{"compound": "Cs2MgBr2Cl2", "space_group": "I4/mmm", "method": "r2SCAN", "average electron effective mass [m₀]": 0.40}
{"compound": "In2Ga2SSe3", "space_group": "Pm", "method": "vdW-DF-C09", "average electron effective mass [m₀]": 0.14}
{"compound": "CsGeO6Cl", "space_group": "P312", "system": "under uniaxial strain of -1.6% in the [11-20] direction", "method": "PBEsol", "average electron effective mass [m₀]": 0.72}
{"compound": "TiSn3S6Se2", "space_group": "R-3m", "method": "TASK", "average electron effective mass [m₀]": 0.54}
{"compound": "titanium orthosilicate (TiSiO4)", "space_group": "I-4m2", "method": "LAK", "remark": "doubtful", "average electron effective mass [m₀]": 1.19}
{"compound": "hexagonal molybdenum(IV) telluride", "system": "(11-20) biaxial strain, ε = +1.5%", "method": "LDA", "remark": "doubtful", "average electron effective mass [m₀]": 0.47}
{"compound": "CsSnSb", "space_group": "P63mc", "method": "TPSS", "average electron effective mass [m₀]": 0.35}
{"compound": "MgPSe3", "space_group": "R-3", "method": "TM", "average electron effective mass [m₀]": 0.61}